Calculated properties

At the HISS level, W on Hf's site near the interface of monoclinic HfO2(001) on amorphous SiO2 (1.1 Å into the monoclinic HfO2 from interface 2, at a site bonded to 7 O) (remark: one site in one model; a metastable level in HSE06; includes a wider rearrangement of the stack; the same calculation in HSE06 missed its lab check) shows a trap energy above the monoclinic HfO₂ valence band, 0/-2 transition of 6.05 eV.